Simulation summary

monoclinic Ga6N3As2Sb (Cm, monoclinic), Sn_Ga (site 4 of 6), 1 in 18
functional: DFT (PBEsol)
substitution energy E_sub: 0.30 eV